DFT results

## bare Cu(111) slab, reaction [CHO2]* + Hf(NMe2)4 → NMe2* + [CHO2]Hf(NMe2)3* (Hf(NMe2)4 = tetrakis(dimethylamido)hafnium) at a full inhibitor layer of HCOOH (bound by HCOOH → CHO2* + ½ H2; 6.7 per nm²), 1.48 nm² periodic slab model
r2SCAN+rVV10 results
remark: not checked against measurements; from a constrained structure, not a true saddle
transition-state energy (relative to the separated reactants): 0.19 eV
activation barrier (from the adsorbed state): 1.09 eV

## amorphous Ga-Zn-O with Ga:Zn = 5:1, O atom (of a hydroxyl; neighbours Ga at 1.96 Å (which has 5 O), Ga at 2.02 Å (5 O), Ga at 2.30 Å (5 O); H at 0.974 Å; 0.97 Å from the defect) at interstitial H (charge -1; as a hydroxyl; nearest metals Ga at 2.5 Å, Ga at 2.6 Å, Ga at 2.6 Å, Ga at 2.7 Å and Ga at 2.8 Å)
DFT (r2SCAN) results
remark: not checked against measurements; a learned potential made the glass; metals trap two of the electrons, and in HSE06 such forms are almost never as stable as charge +1; without the cell's charged background, about 0.2 eV higher per unit of positive charge; with the core hole its sign may differ
initial-state O 1s binding-energy shift (relative to its element's mean in the defect-free film): 1.12 eV
initial-state O 1s binding-energy shift (relative to the same atom without the defect): 1.25 eV